First-principles data

## Cd<sub>5</sub>MgS<sub>3</sub>Se<sub>3</sub> in P3m1, no. 156
r2SCAN results
softest optical mode frequency at q = 0 (negative if unstable): 23.25 1/cm

## HfZr<sub>3</sub>S<sub>8</sub> in Pm, no. 6
MACE-MPA-0 (machine-learned potential) results
softest optical mode frequency at q = 0 (negative if unstable): 63.17 1/cm